Simulation summary

| formula | symmetry | system | functional | remark | substitution energy [eV] |
|---|---|---|---|---|---|
| ordered K1.5Na0.5CuAs | Pm, No. 6 | Cd_Na, 1 in 4 | r²SCAN | doubtful | 1.23 |
| M-type LuTaO4 | C2/c | Y substituting for Lu, 1 in 4 | HSE06 | - | -0.27 |